{"formula": "BaSrTi2O6", "sg": "Fm-3m", "case": "P = 20 GPa", "xc": "DFT-r2SCAN", "density [g/cm³]": 6.124, "mean distance to the nearest neighbour [Å]": 2.077, "mean distance from the Ti site to its 6 nearest neighbours [Å]": 1.918}